Simulation summary

With DFT-r2SCAN, we obtain for BaGdB$_4$C$_4$ (space group P4/mbm) an area-weighted mean surface energy from the Wulff construction of 1.23 J m⁻², a flatness of the Wulff construction of 1.8, an elongation of the Wulff polyhedron of 1, a particle sphericity from the Wulff construction of 0.86 and an E$_{form}$ (5 nm NP) of -0.321 eV atom⁻¹. Calculations on HgBe$_2$Se$_3$ (space group C222$_1$) with r2SCAN+rVV10 yield a mean atomic volume of 20.5 A^3/atom. Calculations on wulfenite (PbMoO$_4$) (space group I4$_1$/a) with DFT-r2SCAN yield a clamped-ion permittivity ε$_∞$ computed with the r2SCAN functional of 4.91. With r2SCAN+rVV10, we obtain for CaRh(OH)Te$_2$ (space group P3m1) a shear modulus of 30.7 GPa and a Young's modulus of 79.6 GPa. Calculations on GaAlSe$_3$ (space group I4$_1$/amd) with r2SCAN+rVV10 yield a formation enthalpy of -0.82 eV atom⁻¹. Calculations on Si$_5$O$_4$N$_4$ (space group Pmc2$_1$) with DFT-r2SCAN yield a shear modulus of 90 GPa and a Young's modulus of 226 GPa. With DFT-PBEsol, we obtain for Cs$_2$BiGaGeSe$_3$ (space group P-1) a compression modulus of 12 GPa. Calculations on La$_2$Gd$_2$Si$_2$O$_7$S$_3$ (space group I4$_1$/amd) with DFT-r2SCAN yield a compression modulus of 118 GPa. Calculations on the (112) surface of Pt4Cu2ZnAl (space group P4/mmm) with DFT-r2SCAN yield a WF of 5.09 eV. With DFT-r2SCAN, we obtain for the (111) surface of Sr6HfO8 (space group Fm-3m) a specific surface energy of 1.25 J m⁻². Calculations on Sc$_2$CO (space group R-3m) with DFT-r2SCAN yield an E$_{surf}$ for the lowest-energy termination of the most easily formed face of 1.29 J m⁻² and a work function Φ for the most stable facet and termination of 3.30 eV. With DFT-r2SCAN, we obtain for chalcopyrite CaGeN$_2$(101) a specific surface energy of 1.60 J m⁻².